DFT results

crystal	space group	functional	volume [Å³/atom]
NbPF₁₀	P1̄	r²SCAN+rVV10	13.1
NpCe₃Sr₄N₈	R3̄m	r2SCAN	17.0
Pd₈As₂Te	C2/m	r2SCAN	16.1
CoLaP	P6₃/mmc	r2SCAN	19.1
SrYMgIn	F-43m	r2SCAN	30.0
BiLiRb₂F₆	Fm3̄m	r2SCAN	16.3
SnCu₂Zr₂SiAs₂	P4̄m2	r2SCAN	17.3
Au₂Pt₄Pd₃	P3m1	r2SCAN	15.8
Ga₃CoCa	I4mm	r2SCAN	18.0
Cu₂Ni₄Sr₃P₆	Immm	r2SCAN	16.6
MgTiPdPt	F-43m	r2SCAN	15.6
Pd₂CuSe₄	Fd3̄m	r2SCAN	20.4
Ru₂YGe₂B	P4/mmm	r2SCAN	15.5
La2AgBi4	P-4m2	r²SCAN+rVV10	30.8
SnGa₂Ag₂	P4/mbm	r2SCAN	19.6
CoCsS₂	C2/m	r²SCAN+rVV10	27.3